r²SCAN+rVV10 predicts that a short-circuited TiN(111)/AlN(0001)/TiN(111) capacitor with a wurtzite film and Ti-terminated electrodes (8 cation planes thick, rock-salt TiN strained to fit the film, abrupt single-domain model, with 1 N added for each outermost cation at its top interface, polarized away from the top interface, at the interface that the polarization points away from) (remark: not checked against measurements; an electrode reconstructed) has an interlayer spacing between the last cation layer of the film and the first electrode layer of 2.92 Å, a buckling of the first electrode layer of 1.12 Å, a Bader charge per unit area of the electrode half nearer the interface of 20.89 e/nm², a mean N Bader charge (outermost N sites of the film) of -1.84 e and a maximum N–cation rumpling at the film's termination (positive for N outward) of 3.11 Å.
HSE06 ΔSCF gives an O atom (bonded to 3 Hf at 2.03 to 2.27 Å; 4.6 Å from the defect's centre; 3.3 Å into the amorphous HfO2 from the interface) at an O vacancy with added H (charge +1; 1.7 Å into the amorphous HfO2 from the interface) in a stack of HfO2 on (001) silicon (remark: atoms' shifts narrowly missed their lab check; one small model of the interface; atoms move off their sites; the passivant doesn't stay bonded at the defect) a ΔE_B(O 1s) relative to the same atom in the defect-free system of 0.37 eV.
r²SCAN+rVV10 on rescaled r²SCAN geometries gives one F atom captured by the B monovacancy in NbB2 (#191) (remark: not checked against measurements; the real crystal is probably full of vacancies, unlike this ideal one) a log10 of the vacancy-to-host-atom ratio at which half of the fluorine is trapped at 100 °C of -31.0, a log10 of the vacancy-to-host-atom ratio at which half of the fluorine is trapped at 400 °C of -17.6 and a log10 of the vacancy-to-host-atom ratio at which half of the fluorine is trapped at 800 °C of -11.4.
G0W0@ωB97X-D3(BJ)//ωB97X-D3(BJ) gives gaseous IrH(PF3) (name: hydrido(trifluorophosphine)iridium) (remark: not checked against measurements) an IE of occupied level 13, numbered from the top with degenerate levels merged of 38.1 eV and an IE of occupied level 14, numbered from the top with degenerate levels merged of 39.6 eV.
RPBE-D3//r²SCAN+rVV10 gives WF6 on the pristine TiO2-terminated (001) surface of tetragonal SrTiO3 (coverage 0.83 per nm², reacted: split into WOF5 (with O from the surface, on Ti) and F (on Sr and Ti), 1 W-F bond opened) (remark: not checked against measurements; the real surface's reconstruction is left out; other products may be lower) a reactive adsorption energy E_ads vs. gas-phase adsorbate (more negative = stronger binding) of -2.46 eV.
HSE06 on r²SCAN geometries gives an O atom (bonded to 2 In, 1 Ga and 1 Zn at 1.87 to 2.50 Å) in a-InGaZnO (In:Ga:Zn = 1:2:1) (melt-quench model no. 6, without defects) (remark: such values missed their lab check; a learned potential made the glass; the sign means little, as η is near 1) an oxygen-17 quadrupolar coupling C_Q of 2.62 MHz.
optB88-vdW//rev-vdW-DF2 predicts that the reaction 2 Ni(acac)2(g) + 7 AlH3(N(CH3)3)(g) → Ni2Al3(s) + 4 AlH2(acac)(g) + 7 N(CH3)3(g) + 13/2 H2(g) (acac: acetylacetonate) (remark: this method missed its lab check, putting depositions too far uphill) has a reaction energy (electronic) of -7.66 eV, a free energy change of the reaction at 200 °C, 1 bar of each gas of -13.37 eV, a free energy change of the reaction at 300 °C, 1 bar of each gas of -14.45 eV and a free energy change of the reaction at 400 °C, 1 bar of each gas of -15.55 eV.
r2SCAN meta-GGA predicts that polar orthorhombic (Pca21) HfO2 with Lu on 6.25% of the cation sites and compensating vacancies on 1.56% of the O sites ((111) film at -2% biaxial strain, one quasi-random Hf30Lu2O63 cell, single domain, axis 1 the long one and 3 along the polarization as counted from fluorite) (remark: not checked against measurements) has an elastic constant C11 of 421 GPa, an elastic constant C22 of 417 GPa, an elastic constant C33 of 414 GPa, an elastic constant C23 of 144 GPa, an elastic constant C13 of 138 GPa and an elastic constant C12 of 175 GPa.
r²SCAN+rVV10 gives a polar orthorhombic HfO2(001) thin film (space group Pca2_1) with silicon-terminated WSi2(001) top and bottom electrodes shorted together (8 cation planes thick, tetragonal WSi2 strained to fit the film, abrupt single-domain model, polarization counted from cubic fluorite) (remark: this method missed its lab check; includes any change in the interface's bonding) a switching-induced shift of the electron injection barrier (P away from minus toward the electrode) of -0.96 eV and an effective screening length λ_eff of -0.066 Å.
PBEsol with a finer k-mesh on r²SCAN+rVV10 geometries gives a short-circuited CoAl/PbZr0.5Ti0.5O3/CoAl (001) heterostructure with Co-terminated CoAl and with PbZr0.5Ti0.5O3 in the tetragonal P4mm phase (17 cation planes thick, ending in PbO, ordered alloy, CsCl-type CoAl strained to fit the film, abrupt single-domain model) (remark: the same calculation in r2SCAN+rVV10 missed its lab check; sensitive to spin; includes any change in the interface's bonding) a switching-induced shift of the electron injection barrier (P away from minus toward the electrode) of 0.73 eV.
ωB97X-D3(BJ) gives the gas-phase reaction WO2(CH3O)Cl + CH3OH → WO2(CH3O)2 + HCl a molar activation entropy from infinitely separated reactants along the singlet reaction path at 1 bar and 298 K of -174.6 J/(mol K) and a ZPE(TS) − ΣZPE(isolated reactants) for the singlet path of -8.5 kJ/mol.
HISS predicts that a Si dangling bond (backed by two O and one Si) near the interface of SiO2 on Si(111) (1.4 Å into the amorphous SiO2 from interface 1, total charge 0, reaction: Si• + NH3 → Si-NH2 + H) (remark: one path at one site in one model; the bonds that change differ from those named; the released atom ends up bonded, not free; only one step of a longer route, starting from an intermediate; not checked against measurements) has an apparent reaction barrier measured from the isolated neutral dangling bond and gaseous NH3 of -0.25 eV.
LC-ωPBE-D3(BJ)/SMD//B3LYP-D4 gives the aqueous-phase reaction of Si(OH)3-OH with water that breaks the Si–O bond (in neat water with 2 additional explicit waters, associative route) (remark: this method missed its lab check) a free energy of the pre-reaction complex with respect to the isolated reactants at 25 °C of 17.5 kJ/mol, a relative Gibbs energy of the intermediate adduct (25 °C, separated reactants taken as zero) of 96.7 kJ/mol and a Gibbs energy ΔG of the post-reactive complex relative to the reactants at infinite separation (25 °C) of 15.4 kJ/mol.
r2SCAN meta-GGA gives missing As atom near the interface of a HfO2 film on GaAs(110) (depth 0.9 Å into GaAs from interface 1 (top GaAs(110)/HfO2 interface), bonded to 3 Ga and 1 Hf) (remark: one site in one model; includes a wider rearrangement of the stack; not converged with the cell's size; the same calculation in HSE06 missed its lab check) a U_eff (q = +2) of -1.05 eV, a U_eff (q = +1) of 1.54 eV and a U_eff (q = 0) of -0.26 eV.
HSE06 on r²SCAN geometries gives a Zn atom (neighbours O at 1.91, 1.98 and 2.00 Å; H at 1.67 Å; nearest metal Zn at 2.86 Å; 1.67 Å from the defect) at an O vacancy holding one H (charge -1; as H on metal; the missing O was bonded to 1 In and 2 Zn; nearest metals Zn at 1.8 Å, In at 1.9 Å, Zn at 1.9 Å, In at 3.1 Å and Ga at 3.5 Å) in amorphous In-Ga-Zn oxide (In:Ga:Zn = 3:1:2) (remark: such values missed their lab check; a learned potential made the glass; it may ionize in a larger cell; metals trap two of the electrons, and in HSE06 such forms are almost never as stable as charge +1) a QCC C_Q for Zn-67 of 26.9 MHz and an electric field gradient asymmetry parameter of 0.59.
HSE06 hybrid DFT gives a La atom occupying an Al lattice site neighboring a F atom occupying an O lattice site in α-Al2O3 (#167) (charge 0, spin 1/2, about C1 symmetry, nucleus: La with 9 O at 2.15 to 3.05 Å and 1 F at 2.22 Å, part of the defect, 3.09 Å from the atom with the most spin) (remark: this charge is never the stable one; the isotropic part lacks core polarization) a ¹³⁹La isotropic hyperfine coupling constant of 362 MHz and an anisotropic ¹³⁹La hyperfine coupling constant b (A∥ = a + 2b) of 37.8 MHz.